r²SCAN gives SrCaBi (I4/mmm, no. 139) (element: F) an average F binding energy at interstitial sites of 6.28 eV per atom, a volumetric strain ΔV/V<sub>0</sub> due to filling with F of 2.0 %, an inserted F per f.u. of 1 and an E<sub>hull</sub> of the F-filled phase (that phase excluded from the hull) of 68 meV/atom.
r²SCAN+rVV10 predicts that Pm4S3 (R-3m) (element: F) (remark: 4f levels left out) has an average F binding energy at interstitial sites of 5.75 eV per atom, a volumetric strain ΔV/V<sub>0</sub> due to filling with F of 2.3 %, an inserted F per f.u. of 2, an E<sub>hull</sub> of the F-filled phase (that phase excluded from the hull) of 90 meV/atom and an average binding energy of inserted F of 5.75 eV.
r²SCAN gives Y4ScNi2Bi (I4/mcm) (element: F) an average F binding energy at interstitial sites of 5.82 eV per atom, a volumetric strain ΔV/V<sub>0</sub> due to filling with F of 2.6 %, an inserted F per f.u. of 1, an E<sub>hull</sub> of the F-filled phase (that phase excluded from the hull) of 36 meV/atom and an average binding energy of inserted F of 5.82 eV.
r²SCAN predicts that Sr<sub>2</sub>Bi (I4/mmm, no. 139) (element: F) has an average F binding energy at interstitial sites of 6.33 eV per atom, a volumetric strain ΔV/V<sub>0</sub> due to filling with F of 5.6 %, an E<sub>hull</sub> of the F-filled phase (that phase excluded from the hull) of -10 meV/atom, an average binding energy of inserted F of 6.33 eV and a magnitude of ΔV per incorporated F atom of 6.6 Å³.
r²SCAN gives Er<sub>7</sub>Ir<sub>2</sub>Po<sub>2</sub> (Imm2, no. 44) (remark: 4f levels left out) an average F binding energy at interstitial sites of 5.80 eV per atom, a volumetric strain ΔV/V<sub>0</sub> due to filling with F of 2.3 %, an inserted F per f.u. of 2, an E<sub>hull</sub> of the F-filled phase (that phase excluded from the hull) of 29 meV/atom and an average binding energy of inserted F of 5.80 eV.
r²SCAN gives Ca<sub>2</sub>Bi (I4/mmm, no. 139) (element: F) an average F binding energy at interstitial sites of 6.21 eV per atom, a volumetric strain ΔV/V<sub>0</sub> due to filling with F of 6.1 %, an E<sub>hull</sub> of the F-filled phase (that phase excluded from the hull) of -12 meV/atom, an average binding energy of inserted F of 6.21 eV and a magnitude of ΔV per incorporated F atom of 6.1 Å³.